Computed values

| Formula | Symmetry | Theory | Shear modulus (Hill average) [GPa] | Young's modulus (Hill average) [GPa] | Poisson's ratio (Hill average) | Longitudinal speed of sound in a polycrystal [km/s] | Transverse speed of sound in a polycrystal [km/s] | Elastic Debye temperature [K] |
|---|---|---|---|---|---|---|---|---|
| monoclinic Pd2Cu3Au3 | No. 10 | MACE-MPA-0 (machine-learned potential) | 39.53 | 108.3 | 0.370 | 3.773 | 1.715 | 231.6 |